We ran rSCAN on ZrPd6Bi [P4/mmm] and found that its computed energy gap is 0.00 eV. We ran optPBE-vdW on Y3Mg4Al2 [C2/m] (on the lattice of Y3In4Al2) and found that its computed energy gap is 0.00 eV. We ran hybrid DFT (HSE06) on Mo3Fe [Pm-3n] (on the lattice of V3Fe) and found that its computed energy gap is 0.00 eV. When MgZn7Te8 [I-42m] is calculated with TM, the computed energy gap is 1.60 eV.